Simulation summary

According to HISS, the (10-10) surface of Nb4V2C3 [P31m, no. 157] (film thickness 4.6 Å) has a work function of 3.31 eV.
According to DFT (PBEsol), Pt_Ni in CoNi2Cu3Al6 [Cmmm, no. 65] (1 out of 4) has a substitution energy of -0.57 eV.
According to hybrid DFT (HSE06), v_Nb^{0} in Nb3Mo13 [Pm-3m, no. 221] (supercell size: 32 atoms, chemical potential limit: Mo-rich) (remark: doubtful: it includes the strain energy of another functional's geometry) has a formation energy of 4.36 eV.
According to TASK, Sn_Mn^{0} (site 1 of 2) in MgMn2SnO6 [R3, no. 146] (periodic cell with 40 atoms) has a net spin moment of the cell of 29 μB and a largest spin moment on one atom of 4.432 μB.
At the DFT (PBEsol) level, CaAu2SiS4 [I222, no. 23] shows an onset of strong absorption (10 per μm) of 2.563 eV, a reflectance at 589 nm of 27.49 %, a refractive index at 589 nm of 3.199, an extinction coefficient at 589 nm of 0.128, a refractive index at 193 nm of 2.156 and an extinction coefficient at 193 nm of 1.812.
According to DFT (r2SCAN), the (11-20) surface of Mg4Ag3Ge [R-3m] (4.7 Å film) has a density of states within about 0.2 eV of the Fermi level of 0.380 states/eV per atom.
At the PBEsol+DMFT level, a neutral Ge-on-Fe antisite (site 2 of 2) in Fe6GaGe [P-6m2] (24-atom cell) shows a largest lasting moment of a d shell in the paramagnet of 1.715 μB and a largest instantaneous moment of a d shell of 2.286 μB.
According to HISS, the (11-20) surface of CuCoS2 [R-3m, no. 166] (film thickness 8.3 Å) (remark: doubtful: it includes the strain energy of another functional's geometry) has a surface energy of 0.96 J/m2.
At the vdW-DF-C09 level, Tl2LiAgIBrCl2 [Pmm2] shows a volume of 28.7 Å³/atom.
At the HSE06+D3 level, ordered P2Se0.5S2.5 [P1, no. 1] shows an energy of mixing from P2S3 and P2Se3 in the P21/c structure of 1.704 meV/atom.
At the DFT (PBEsol) level, the (10-10) surface of Pb2SnS2Te [P-3m1, no. 164] (film thickness 7.4 Å) shows an ionization potential of 5.07 eV.
At the hybrid DFT (HSE06) level, CdZn5O6 [Cm] shows a calculated widest gap near the Fermi level of 1.978 eV and a calculated gap between filled and empty levels of 1.978 eV.
At the DFT (r2SCAN) level, Sc2Pd2Pt2Zn3 [Cm, no. 8] shows a formation energy of -0.84 eV/atom.
According to DFT (r2SCAN), v_Ba^{0} in BaPtZn [P63/mmc, no. 194] (periodic cell with 24 atoms) (remark: doubtful) has a density of states within about 0.4 eV of the Fermi level of 0.294 states/eV per atom.
According to optB86b-vdW, the (001) surface of U2RhC2 [I4/mmm] (12.3 Å film) has a magnetic moment of 0.39 μB/atom.
At the MACE-MPA-0+D3(BJ) (machine-learned potential) level, Ga7AlTe3Se5 [P3m1] shows a bulk modulus of 34 GPa.